Calculated properties

Sc2FeC2 [C2/m], (010) surface, 9.2 Å film by r2SCAN meta-GGA -> surface energy σ 1.4 J/m²
Ag1 In1 Sr1 Zn2(100) [Imm2, #44], 8.6-Å-thick slab by MACE-MPA-0 (machine-learned potential) -> surface energy σ 0.6 J/m²
Au1 Pd2 Zr1(100) [I4/mmm, #139], 6.0-Å-thick slab by r2SCAN+SOC (remark: doubtful: it includes the strain energy of another functional's geometry) -> surface energy σ 2.0 J/m²
ordered Ti₂Ge₀.₅Si₀.₅(101) [P4/mcc, #124], 3.9-Å-thick slab by r2SCAN meta-GGA -> surface energy σ 2.1 J/m²
lautite (CuAsS), (110) slab, 5.3-Å-thick slab by r2SCAN meta-GGA (remark: doubtful: it includes the strain energy of another functional's geometry) -> surface energy σ 0.5 J/m²
Ag2 Ba1 Ge1 S4(001) [I222, #23], 8.0-Å-thick slab by PET-OMat-S (machine-learned potential) -> surface energy σ 0.2 J/m²
Fe5O8 [C2/m], (110) surface, 4.8 Å film by GGA-PBEsol (remark: doubtful) -> surface energy σ 1.1 J/m²
Cd1 S2 Sn1(112̄0) [P6₃mc, #186], 10.2-Å-thick slab by HSE06 hybrid DFT -> surface energy σ 0.1 J/m²
Cu1 Ir4(101) [I4/m, #87], 6.4-Å-thick slab by r2SCAN meta-GGA -> surface energy σ 3.0 J/m²
Al1 Co1 Rh2(110) [Fm3̄m, #225], 8.3-Å-thick slab by GGA-PBEsol -> surface energy σ 2.2 J/m²
B2 Cr3(101) [P4/mbm, #127], 6.3-Å-thick slab by SevenNet-l3i5 (machine-learned potential) -> surface energy σ 4.3 J/m²
Al6 Fe1 Ga2(101̄0) [P6̄2m, #189], 12.1-Å-thick slab by r2SCAN meta-GGA -> surface energy σ 0.9 J/m²
Ge6TeSe5 [Cm], (010) surface, 5.9 Å film by SevenNet-0 (machine-learned potential) -> surface energy σ 0.3 J/m²
Ca3 Hf2 N6 Ta1(100) [C2/m, #12], 6.9-Å-thick slab by PET-OMat-S (machine-learned potential) -> surface energy σ 0.9 J/m²
As1 Ca2 Ga1 Ge1(010) [P2₁/m, #11], 4.1-Å-thick slab by DFT-LDA -> surface energy σ 0.7 J/m²
Ag2 Cu1 Zn3(010) [Cmmm, #65], 12.6-Å-thick slab by HSE06 hybrid DFT (remark: doubtful: it includes the strain energy of another functional's geometry) -> surface energy σ 1.1 J/m²